First-principles data

We ran r2SCAN meta-GGA on zirconium niobium nitride (Zr3NbN4) (No. 221) and found that its density is 7.50 g/cm³, its energy above competing phases is 75 meV/atom and its states at Fermi level is 0.39 per eV per atom.

When NaKB2O4 (No. 155) is calculated with r2SCAN meta-GGA, the density is 2.42 g/cm³, the energy above competing phases is 31 meV/atom and the cohesive energy is 5.63 eV/atom.

When intermetallic YbCd3 (No. 194) is calculated with BEEF-vdW, the density is 8.25 g/cm³ and the states at Fermi level is 0.61 per eV per atom.

When iron copper germanide (Fe2CuGe) (No. 123) is calculated with r2SCAN meta-GGA, the density is 8.35 g/cm³, the energy above competing phases is 62 meV/atom, the cohesive energy is 4.26 eV/atom and the states at Fermi level is 0.52 per eV per atom.

We ran r2SCAN+rVV10 on bismuth copper selenide (BiCuSe2) (No. 62) and found that its density is 7.28 g/cm³, its energy above competing phases is 26 meV/atom and its cohesive energy is 3.33 eV/atom.

When chalcopyrite MgSiSb2 is calculated with r2SCAN meta-GGA, the density is 4.07 g/cm³, the energy above competing phases is 95 meV/atom and the cohesive energy is 2.99 eV/atom.

When potassium barium antimonide (K3Ba2Sb3) (No. 121) is calculated with r2SCAN+rVV10, the density is 3.87 g/cm³, the energy above competing phases is 36 meV/atom and the cohesive energy is 2.83 eV/atom.

We ran r2SCAN+rVV10 on lithium scandium selenide (LiScSe2) (No. 166) and found that its density is 4.29 g/cm³, its energy above competing phases is -70 meV/atom and its cohesive energy is 4.65 eV/atom.

When rock-salt CsCl (Fm-3m) is calculated with r2SCAN+rVV10, the density is 3.37 g/cm³, the energy above competing phases is 39 meV/atom and the cohesive energy is 3.35 eV/atom. Experiment gives it a density of 3.23 g/cm³ (halite type, high-temperature phase). Experiment gives CsCl (Pm-3m) a cohesive energy of 151.3 kcal/mol, or 3.281 eV per atom.

When YIrGe2 (Immm) is calculated with r2SCAN meta-GGA, the density is 9.35 g/cm³, the energy above competing phases is -29 meV/atom, the cohesive energy is 5.63 eV/atom and the states at Fermi level is 0.29 per eV per atom.

We ran r2SCAN meta-GGA on W2LiNaN2F8 (No. 1) and found that its density is 4.82 g/cm³, its energy above competing phases is 16 meV/atom and its cohesive energy is 4.94 eV/atom.

We ran r2SCAN meta-GGA on yttrium hafnium zirconium antimonide (Y2HfZrSb2) (No. 115) and found that its density is 7.56 g/cm³, its cohesive energy is 5.13 eV/atom and its states at Fermi level is 0.719 per eV per atom.

When Sr2BaGe2N2 (No. 11) is calculated with r2SCAN+rVV10, the density is 4.96 g/cm³, the energy above competing phases is -8 meV/atom, the cohesive energy is 4.25 eV/atom and the states at Fermi level is 0.17 per eV per atom.

When LiAgO2 (Pnma) is calculated with r2SCAN+rVV10, the density is 5.46 g/cm³, the energy above competing phases is 81 meV/atom and the cohesive energy is 3.47 eV/atom.

When BaKTeBr (No. 160) is calculated with r2SCAN meta-GGA, the density is 3.85 g/cm³ and the energy above competing phases is 82 meV/atom.

When cesium potassium copper silicide (CsK2CuSi4) (No. 40) is calculated with GGA-PBEsol, the density is 2.61 g/cm³.

We ran r2SCAN meta-GGA on magnesium iridium hydride (Mg2IrH2) (No. 65) and found that its density is 6.42 g/cm³, its energy above competing phases is -17 meV/atom, its cohesive energy is 3.48 eV/atom and its states at Fermi level is 0.12 per eV per atom.

We ran r2SCAN meta-GGA on palladium hydride (PdH) (No. 156) and found that its density is 9.82 g/cm³, its cohesive energy is 3.30 eV/atom and its states at Fermi level is 0.223 per eV per atom. When PdH (Fm-3m) is measured, the cohesive energy is 3.29 eV per atom.

When magnesium zinc chloride (MgZn2Cl6) (No. 24) is calculated with rev-vdW-DF2, the density is 2.67 g/cm³ and the energy above competing phases is 38 meV/atom.

When RhPb2 (Fm-3m) is calculated with r2SCAN meta-GGA, the density is 11.88 g/cm³, the energy above competing phases is 26 meV/atom, the cohesive energy is 3.79 eV/atom and the states at Fermi level is 0.49 per eV per atom.

We ran r2SCAN meta-GGA on Ni4SiP7 (No. 1) and found that its density is 4.48 g/cm³, its cohesive energy is 4.23 eV/atom and its states at Fermi level is 0.324 per eV per atom.

We ran r2SCAN+U on α-Fe2O3 and found that its density is 5.23 g/cm³ and its energy above competing phases is -115 meV/atom. Experimentally, it has a density of 5200 kg/m³ (hematite, 293 K).

We ran r2SCAN meta-GGA on RbHTe (No. 186) and found that its density is 3.15 g/cm³ and its cohesive energy is 2.40 eV/atom.

We ran r2SCAN+D4 on CdBi3O5I (No. 2) and found that its density is 8.15 g/cm³.